First-principles data

r2SCAN predicts that cubic OsAcRa2O6 (Fm-3m) has an energy of formation of -2.57 eV per atom. r2SCAN predicts that Rb2NaAgF6 (Fm-3m) has an electrons per atom (filled shells, Rb 4p) of 6.0, a band centre from the valence band top (filled shells, Rb 4p) of -7.84 eV, an electrons per atom (filled shells, Ag 4d) of 8.9, a band centre from the valence band top (filled shells, Ag 4d) of -3.61 eV, an electrons per atom (filled shells, F 2p) of 5.7 and a band centre from the valence band top (filled shells, F 2p) of -2.18 eV.